{"formula": "Th2In", "sg": "I4/mcm", "xc": "DFT-r2SCAN", "ρλ along the worst axis [×10⁻¹⁶ Ω m²]": 22.5}
{"formula": "Sr2Ag6Al3", "sg": "R-3c", "xc": "DFT-r2SCAN", "heat of formation [eV per atom]": -0.3}
{"formula": "MgZn2Al6", "sg": "C2/m", "xc": "DFT-r2SCAN", "ρλ along the worst axis [×10⁻¹⁶ Ω m²]": 8.17}
{"formula": "MnRuAs2", "sg": "Pmn21", "xc": "DFT-r2SCAN", "calculated electronic band gap [eV]": 0.0}
{"formula": "Y4MgGe4", "sg": "Pnma", "xc": "DFT-r2SCAN", "D(E_F) [per eV per atom]": 0.47}
{"formula": "Ca2MgRh2", "sg": "Immm", "xc": "DFT-r2SCAN", "stiffness matrix element C11 [GPa]": 106, "stiffness matrix element C12 [GPa]": 68.6, "stiffness matrix element C13 [GPa]": 40.9, "stiffness matrix element C22 [GPa]": 132, "stiffness matrix element C23 [GPa]": 37.3, "stiffness matrix element C33 [GPa]": 95.4}
{"formula": "CaMo(PO4)2", "sg": "C2/m", "xc": "r2SCAN+U", "mean Ca Bader volume [Å^3]": 12.6, "mean Mo Bader volume [Å^3]": 10.5, "mean P Bader volume [Å^3]": 2.8, "mean O Bader volume [Å^3]": 15.2}
{"formula": "YGa2Sb", "sg": "P4/mmm", "case": "121Sb Mössbauer effect", "xc": "DFT-r2SCAN", "δ_IS (Sb, rel. to InSb) [mm/s]": -0.66, "Mössbauer quadrupole coupling of antimony [mm/s]": -5.54, "EFG V_zz (Sb) [×10²¹ V/m²]": 12.6, "Sb-site field-gradient asymmetry parameter": 0.00}